- CsInBiH (P3m1): r2SCAN median energy of optical transitions 2.491 eV
- Mg2Zn2S2TeSe (Pm): HSE06+BSE median energy of optical transitions 5.362 eV
- ordered Hf<sub>0.25</sub>Zr<sub>0.75</sub>O<sub>2</sub> (I-42m): MN15-L median energy of optical transitions 9.174 eV
- Pb<sub>4</sub>MgSeTe<sub>4</sub> (I4/mmm), keeping the Pb<sub>4</sub>CdSeTe<sub>4</sub> lattice: PBEsol median energy of optical transitions 2.101 eV
- K<sub>2</sub>PbSnGeS<sub>4</sub> (Cm), keeping the K<sub>2</sub>PbSnGeSe<sub>4</sub> lattice: PBEsol median energy of optical transitions 3.772 eV
- SnSeO5 (C2/c), at 1.5 GPa: r2SCAN median energy of optical transitions 9.486 eV
- Ag<sub>2</sub>HgSiSSe<sub>3</sub> (Cm): HSE06+BSE median energy of optical transitions 4.189 eV
- La<sub>4</sub>HfZrO<sub>10</sub> (Amm2): r2SCAN median energy of optical transitions 9.027 eV
- AuS2Cl (C2221), +1% uniaxial strain along [100], other dimensions held: rev-vdW-DF2 median energy of optical transitions 2.169 eV, energy difference ΔE with respect to the unstrained lattice 0.655 meV atom⁻¹, stress along the uniaxial loading direction (positive for tension) 1.026 GPa
- CaZnCdSeO<sub>6</sub> (R3), keeping the CaZnCdTeO<sub>6</sub> lattice: PBEsol median energy of optical transitions 7.533 eV
- PbSnMgTe<sub>3</sub> (C2/c), 71% unlike-species pairs, C2 ordering: r2SCAN (remark: doubtful: a label or description may not fit the structure that was computed) median energy of optical transitions 2.346 eV, energy relative to the ordered Imm2 structure -1.048 meV atom⁻¹
- Tl2SnH5F (I4mm): HSE06+BSE median energy of optical transitions 5.102 eV
- Y<sub>2</sub>Ga<sub>4</sub>ScAlN<sub>8</sub> (Amm2), -1% [001] uniaxial strain: r2SCAN median energy of optical transitions 6.449 eV
- Ta<sub>2</sub>O<sub>5</sub> (C2/m), pressure: 3 GPa: HSE06+BSE median energy of optical transitions 7.000 eV
- TeSe<sub>3</sub>O<sub>8</sub> (Pm), -1% [010] uniaxial strain: rev-vdW-DF2 median energy of optical transitions 6.115 eV, energy difference ΔE with respect to the unstrained lattice 0.641 meV atom⁻¹, stress along the uniaxial loading direction (positive for tension) -1.188 GPa
- 2H-WSe2 (P63/mmc), +2.25% shear strain between [1-100] and [11-20]: HSE06+BSE median energy of optical transitions 3.917 eV
- BaHfN<sub>2</sub>O<sub>8</sub> (P-3m1): r2SCAN median energy of optical transitions 10.24 eV
- LiBi<sub>2</sub>NbO<sub>6</sub> (R3), 40% unlike-species pairs, R3 ordering: r2SCAN (remark: doubtful: a label or description may not fit the structure that was computed) median energy of optical transitions 6.191 eV, E − E(R3 order, 71% unlike pairs) 74.53 meV atom⁻¹
- SnGe<sub>3</sub>Se<sub>3</sub>Te (Amm2), (100)-plane biaxial strain: -1%: mBJ median energy of optical transitions 1.946 eV
- ordered In<sub>0.25</sub>Al<sub>0.75</sub>Se (P6<sub>3</sub>mc): rev-vdW-DF2 median energy of optical transitions 4.707 eV, hole conductivity effective mass (directional harmonic mean) 0.372 m0
- ordered Si<sub>0.5</sub>Ge<sub>0.375</sub>Sn<sub>0.125</sub> (Cmm2): r2SCAN median energy of optical transitions 3.722 eV
- beta-PbO (Pbcm), +2% [010] uniaxial strain: HSE06+BSE median energy of optical transitions 4.629 eV
- Cd3HgS4 (Amm2), +0.75% biaxial strain in the (010) plane: HSE06+BSE median energy of optical transitions 4.488 eV
- BeAg2GeTe3S (P1), on the lattice of BeAg2SnTe3S: r2SCAN median energy of optical transitions 3.530 eV